Simulation summary

According to BLYP, ZnPdNiIn (F-43m, No. 216) has a volume of 16.2 Å³/atom.

At the SevenNet-0 (machine-learned potential) level, Ca2Ge3O8 (C2/m, No. 12) shows a volume of 12.1 Å³/atom.